Computed values

crystal, theory, VRH shear modulus G [GPa], Young's modulus E in the Hill approximation [GPa], elastic stiffness constant C11 [GPa], elastic stiffness constant C12 [GPa], elastic stiffness constant C44 [GPa], isotropic Poisson ratio (VRH)
cubic K₃Bi, PET-OMat-S (machine-learned potential), 5.91, 15.20, 14.76, 10.29, 11.08, 0.285